DFT results

1. interstitial F at the coincidence interface of C54 TiSi2(001) with Si-terminated 3C-SiC(111), one solute atom per 0.59 nm², matched at 3:7 surface cells, rotated by 10.7°, SiC strained by 1.6% and 1%, with a the shortest axis and c the longest: r2SCAN meta-GGA (remark: not checked against measurements; an idealized interface, with no sites tried inside the SiC) free-surface segregation energy from an interstitial site in bulk TiSi2 (negative if bound) (solute on the TiSi2 fracture surface) -4.36 eV
2. interstitial O at the coincidence interface of C54 TiSi2(001) with Ru(0001), 1 solute atom per 0.79 nm², 1:3 surface cell match, 29.9° rotation, Ru strained by 2% and 1.4%, a < b < c setting: r2SCAN meta-GGA (remark: not checked against measurements; an idealized interface, with no sites tried inside the Ru; the conductor would break within itself first) free-surface segregation energy from an interstitial site in bulk TiSi2 (negative if bound) (solute on the Ru fracture surface) -2.07 eV
3. interstitial H at the metastable form of the coincidence interface of C54 TiSi2(001) with N-terminated wurtzite AlN(000-1), one solute atom per 0.79 nm², matched at 4:9 surface cells, rotated by 0.1°, AlN strained by 2.5% and 1.9%, with a the shortest axis and c the longest: r2SCAN meta-GGA (remark: not checked against measurements; an idealized interface, with no sites tried inside the AlN; the clean interface may be only metastable; the conductor would break within itself first; includes a transfer of charge that parted faces wouldn't have) free-surface segregation energy from an interstitial site in bulk TiSi2 (negative if bound) (solute on the AlN fracture surface) -2.98 eV
4. interstitial C at the coincidence interface of C54 TiSi2(001) with bcc Ta(110), 1 solute atom per 1.18 nm², 6:15 surface cell match, 10.7° rotation, Ta strained by 1.6% and 0.2%, a < b < c setting: r2SCAN meta-GGA (remark: not checked against measurements; an idealized interface, with no sites tried inside the Ta; the conductor would break within itself first) free-surface segregation energy from an interstitial site in bulk TiSi2 (negative if bound) (solute on the TiSi2 fracture surface) -2.26 eV